{"compound": "bcc W(110) / 1 atomic plane of bcc Ta(110) / bcc W(110) junction", "system": "listed bottom to top, strain ≤ 2.7%, close-packed rows parallel", "method": "r2SCAN", "remark": "an idealized interface", "net Bader charge per area of the lower W [e/nm²]": -3.3, "net Bader charge per area of the Ta [e/nm²]": 6.6, "net Bader charge per area of the upper W [e/nm²]": -3.3}